{"compound": "Sn_In with added H near the a-HfO2/a-In2O3 interface", "system": "0.3 Å into the a-In2O3 from interface 1", "method": "HSE", "remark": "one site in one model; one charge is only metastable; the glass itself may hold the carrier; this method missed its lab check", "+1/0 trap level above the valence band edge of amorphous In2O3 [eV]": 2.20}